Task: estimate the one-shot HSE06 on r2SCAN+rVV10 orbitals and geometries result for an isolated slab with 6 metal-atom layers built from bulk P21/c ZrO2 in the (-111) orientation (clean surfaces, 1 substitutional Y_Zr and 1 H interstitial in a 44 Å² lateral cell, dopants in the outermost cation layer) (remark: not checked against measurements).
Answer: Y solution energy with bixbyite Y2O3 and H2O as sources and monoclinic ZrO2 as sink -1.460 eV per Y